Compound & System & Functional & Remark & Result \\
\hline
aqueous cleavage of the Si-Si bond of Si(SiH3)(NH2)(OH)-SiH3 (a cluster model of silicon with nitrogen) by OH⁻ & extra explicit waters: 3, etchant: 1 M, mechanism: associative & ωB97M-V/SMD//B3LYP-D4 & this method missed its lab check & electronic energy of the reactant complex relative to the isolated reactants -76.5 kJ mol⁻¹; ΔE‡_el (separated reactants → TS1, Si-O bond formation) -34.4 kJ mol⁻¹; ΔE$_{el}$ (separated reactants → INT1 adduct) -72.9 kJ mol⁻¹; ΔE‡_elec (separated reactants → TS2, Si–Si bond rupture) -64.2 kJ mol⁻¹; electronic energy of IM2 (bond cleaved, new group attached to the centre) with respect to the isolated reactants -83.7 kJ mol⁻¹; TS3 electronic energy (H transfer, vs. free reactants) -67.4 kJ mol⁻¹ \\
amorphous SiO2 with 4.1 OH per nm² & reaction O-H* + TaCl5 → O-TaCl4* + HCl, 1.45 nm² cell & r2SCAN+rVV10 & one patch of a glass that a learned potential made; the slab has a lower form & newly formed Ta-O bond length in the product 1.90 Å \\
H/Si(001)-(2×1) with rebonded SB-type steps & reaction SiCl2(g) + H* → SiHCl2* (insertion in a surface bond) at a surface Si atom that is rebonded to a step, lateral cell area of 4.73 nm² & ωB97M-V//r2SCAN+rVV10 & not checked against measurements & ΔE‡ (from the adsorbed state) 0.93 eV; E$_{TS}$ relative to separated reactants 0.29 eV; ΔE‡_rev 2.15 eV; overall activation energy, largest rise from any state to a later one 0.93 eV \\
Al(CH3)2Cl2 adsorbed on Al-terminated Al3Ti(110) & - & rev-vdW-DF2 & this method missed its lab check & formation energy referenced to solid Al and gas-phase CH$_{4}$, HCl and H$_{2}$ -2.46 eV \\
SnO$_{2}$ anatase & I41/amd symmetry, no external stress, undistorted anatase cell axes, a ≤ b & GGA-PBEsol & the same calculation in PBEsol on the r2SCAN+rVV10 structure missed its lab check & optical relative permittivity parallel to a 4.21; high-frequency relative permittivity ε$_{∞}$ in the b direction 4.21; electronic (ion-clamped) permittivity along c 4.29 \\
pristine ruthenium (0001) substrate & F atom (in F5Mo; bonded to Mo, and to Ru of the surface; F-Mo 2.11 Å, F-surface Ru 2.16 Å; one of 2 alike) of the adsorbed product of the step MoF6 → MoF5* + F*, θ = 0.99 nm⁻² & r2SCAN+rVV10 & the product may have lower forms & height z (z = 0 at the top heavy atom of the adsorbate-free surface) 2.1 Å \\
InGaZnO$_{4}$ (amorphous, quench rate = 3 K/ps) & O atom (bonded to 2 In, 1 Ga and 1 Zn at 1.85 to 2.29 Å), melt-quench model no. 2, without defects & HSE06 on r2SCAN geometries & such values missed their lab check; a learned potential made the glass & nuclear quadrupole coupling constant C_Q of ¹⁷O 4.62 MHz \\
anatase cell of 16 TiO$_{2}$ units in which bismuth replaces 2 of the titanium atoms and 1 oxygen atom is missing & most stable configuration found, cell and ions fully relaxed, P$\bar{1}$ symmetry & r2SCAN+rVV10 & not checked against measurements; the anatase cell is partly reconstructed & Bi-site ECoN 5; maximum displacement d$_{max}$ of Bi from its ideal site 0.43 Å; maximum displacement d$_{max}$ of O from its ideal site 1.24 Å \\